DFT results

an additional titanium atom in the amorphous LaAlO₃ matrix (charge +2, mean over cells' lowest sites) was studied in r2SCAN (remark: this method missed its lab check; a learned potential made the glass), where its nearest-neighbour distance from Ti equals 1.92 angstrom.
Ti on In's site at the P core of the 30° Shockley partial in InP [F-43m] (Burgers vector 1/6⟨112⟩, line along ⟨110⟩, glide plane (111), core structure: glide set, with its core atoms paired along the line, one defect per 16.7 Å of line) was studied in r2SCAN, where its distance between titanium and its closest atom in the bulk, charge 0 equals 2.46 angstrom, its q_Löwdin(Ti), bulk, defect charge 0 equals 0.94 e, its Hirshfeld magnetic moment of Ti in the bulk in charge state 0 equals 0.85 Bohr magnetons and its relaxation volume in the bulk, charge state 0 equals -6.0 Å3.